At the DFT (r2SCAN) level, Tm$_3$Ir in #62 shows a free-carrier plasma energy without interband screening of 2.13 eV, a smallest principal Drude plasma energy ħω_p of 2.00 eV, a lowest-energy plasmon of 13.76 eV, a plasmonic FOM (−Re ε/Im ε) at 633 nm of 0.01, a solar absorptance of an opaque sample of 46 % and a luminous transmittance of a 10 nm thick film of 30 %.
According to r2SCAN+rVV10, C14H13BrF4N2O in P-1 has a N 2p PDOS per atom integrated over occupied states of 3.5, an occupied N 2p band center relative to the valence band maximum of -4.12 eV, a Br 4p PDOS per atom integrated over occupied states of 4.9, an occupied Br 4p band center relative to the valence band maximum of -2.54 eV, a F 2p PDOS per atom integrated over occupied states of 5.2 and an occupied F 2p band center relative to the valence band maximum of -6.40 eV.
At the DFT (r2SCAN) level, HfMn$_2$Pt$_8$ in #12 shows a formation energy of -0.7 eV per atom.
According to DFT (r2SCAN), La$_6$C$_2$O$_3$N in #12 has a free-carrier plasma energy without interband screening of 3.11 eV, a smallest principal Drude plasma energy ħω_p of 3.01 eV, a lowest-energy plasmon of 11.55 eV, a solar absorptance of an opaque sample of 71 %, a luminous transmittance of a 10 nm thick film of 65 % and a width of the hyperbolic frequency range of 0.00 eV.
According to r2SCAN+rVV10, HgSn$_2$As$_2$ in #166 has a volume of 25 Å³ per atom.
According to DFT (r2SCAN), K3Mg2PaO6 in C2/m has an electron effective mass of 29.00 mₑ.
At the r2SCAN+U shifted to the HSE06 gap level, Nd$_4$V$_5$Si$_4$O$_{22}$ in #2 (remark: 4f levels left out) shows a calculated absorption onset relative to the band gap of 0.00 eV, a photon energy at which the direct absorption coefficient reaches 10 μm⁻¹ of 1.31 eV, a direct contribution to the absorption coefficient at 589 nm of 12 per μm and an ideal PCE at 0.5 μm absorber thickness (direct transitions only) of 32.1 %.
At the DFT (r2SCAN) level, D022 NbNi$_3$ shows a width of the hyperbolic frequency range of 0.00 eV and a mean imaginary dielectric constant ε₂ due to interband transitions at wavelengths of 800 to 2500 nm of 24.
According to r2SCAN+rVV10, HTeO$_3$ in #33 has an average Bader charge of H of 0.65 e, an average Bader charge of Te of 3.00 e and an average Bader charge of O of -1.22 e.
According to r2SCAN+rVV10, Rb$_2$ThPuS$_4$ in #10 has a N_6d(E$_F$) of Th in states/(eV·Th atom) of 0.32, a N_5f(E$_F$) of Th in states/(eV·Th atom) of 0.084, a N_6d(E$_F$) of Pu in states/(eV·Pu atom) of 0.30, a N_5f(E$_F$) of Pu in states/(eV·Pu atom) of 1.46 and a N_3p(E$_F$) of S in states/(eV·S atom) of 0.025.
At the DFT (r2SCAN) level, CuAu$_4$Zn$_2$Ge in #166 shows a width of the hyperbolic frequency range of 0.00 eV and a mean imaginary dielectric constant ε₂ due to interband transitions at wavelengths of 800 to 2500 nm of 42.
According to DFT (r2SCAN), Ti$_2$Co$_3$ in #139 has an average Bader charge of Ti of 1.33 e and an average Bader charge of Co of -0.89 e.
According to r2SCAN+rVV10, Cs$_3$Mg$_2$PuCl$_9$ in #164 has a convex hull distance ΔE$_{hull}$ of 21 meV per atom, an atomisation energy per atom of 3.76 eV per atom, a density ρ of 3.95 g/cm³ and a ΔE$_f$ with SOC of -2.302 eV per atom.
According to r2SCAN+U, MnInCrO4 in Imma has a bulk-to-shear modulus ratio of 2.67, a longitudinal sound velocity of 6.55 km/s, a transverse acoustic velocity of 3.28 km/s, an average sound velocity of 3.68 km/s, a Debye characteristic temperature of 478 K and a minimum lattice contribution to the thermal conductivity of 1.4 W m-1 K-1.
According to hybrid DFT (HSE06), Ni$_2$Fe$_3$W(PO$_4$)$_6$ in #146 has a magnitude of the largest Fe magnetic moment within atomic spheres of 4.06 μB, a magnitude of the largest Ni magnetic moment within atomic spheres of 1.77 μB and a magnitude of the largest W magnetic moment within atomic spheres of 0.43 μB.
At the DFT (r2SCAN) level, MnRhPt$_{14}$ in #38 shows an average Bader charge of Mn of 1.10 e, an average Bader charge of Rh of 0.15 e and an average Bader charge of Pt of -0.09 e.